crystal & case & method & remark & result \\
\hline
180° wall with an (010) wall plane in the polar o-phase (Pca2_1) of Hf0.375Zr0.625O2 & phase flip of the tetragonal pattern, polar layers coincident across the wall, Pbca-like local stacking, a single random decoration of 168 lattice sites & HSE06 on r2SCAN+rVV10 geometries & not checked against measurements & wall energy -9 mJ/m² \\
the 180° domain wall on (11-20) in wurtzite AgI & the armchair inversion boundary, at -3% biaxial strain across the polar axis & LDA on r2SCAN+rVV10 geometries & not checked against measurements; the cell's two walls may interact; the functionals may have ended in unlike forms of the wall; a lower form on the path isn't counted & wall energy 5.4 mJ/m² \\
180° wall with an (010) wall plane in the polar o-phase (Pca2_1) of ZrO2 & Pbca-like wall (tetragonal mode reversed, polar layers in register), ε_a = +3%, ε_b = 0% & LDA on r2SCAN+rVV10 geometries & not checked against measurements & wall energy -7 mJ/m² \\
w-Al0.667Lu0.333N with a 180° domain wall on (11-20) & {11-20} inversion domain boundary, 240 sites, one random draw of the alloy disorder & LDA on r2SCAN+rVV10 geometries & not checked against measurements & wall energy 230 mJ/m²; mean barrier for the wall to move one step, held flat 158 mJ/m² \\